DFT results

antipolar Pbca HfO$_2$ (001) slab in vacuum (6 cation layers), indexed to 10.0 Å × 5.2 Å × 5.0 Å, uncovered surfaces, 1 Si for Hf per 52 Å² of cell area, dopants in the outermost cation layer | r2SCAN on r2SCAN+rVV10 geometries (remark: not checked against measurements) | Si solution energy E$_{sol}$ (α-cristobalite as source, monoclinic HfO$_2$ as by-product): -0.197 eV per Si | change in vacuum-level offset upon doping (face nearer the dopants minus far face): -1.34 eV
6-cation-layer rutile (P42/mnm) TiO$_2$(110) slab in vacuum, 2×1 cell with bare faces: 1 Si substituted for Ti, 38 Å² cell, dopant layer = outermost cation layer | PBEsol on r2SCAN+rVV10 geometries (remark: not checked against measurements) | solution energy (taking up α-cristobalite and giving off rutile TiO2): 0.851 eV per Si | change in vacuum-level offset upon doping (face nearer the dopants minus far face): 0.10 eV
isolated slab with 6 metal-atom layers built from bulk P21/c ZrO$_2$ in the (111) orientation, bare surfaces, 1 Si at Zr sites per 49 Å² cell, dopants in the surface cation layer | one-shot HSE06 on r2SCAN+rVV10 orbitals and geometries (remark: not checked against measurements) | Si solution energy E$_{sol}$ (α-cristobalite as source, monoclinic ZrO$_2$ as by-product): 0.543 eV per Si
a free-standing (010) film of 6 cation layers cut from polar orthorhombic (Pca21) Hf0.5Zr0.5O2, polar axis c, Hf and Zr in alternate planes, 2×1 cell, bare, doped with 1 Si for Hf per 53 Å² cell, dopants in the middle layers | PBEsol on r2SCAN+rVV10 geometries (remark: not checked against measurements) | Si solution energy E$_{sol}$ (α-cristobalite as source, monoclinic HfO$_2$ as by-product): 0.693 eV per Si | magnitude of the dopant-induced change in the vacuum potential step across the slab: 0.17 eV